Calculated properties

Within r²SCAN+rVV10 and r²SCAN, monoclinic CaGeTe2 [Pm] (remark: signs depend on the cell's orientation) is found to have a piezoelectric strain constant d11 of -13.4 pC/N, a piezoelectric strain constant d12 of 8.5 pC/N, a piezoelectric strain constant d13 of -2.5 pC/N, a piezoelectric strain constant d15 of 0.5 pC/N, a piezoelectric strain constant d24 of 46.7 pC/N and a piezoelectric strain constant d26 of -42.6 pC/N.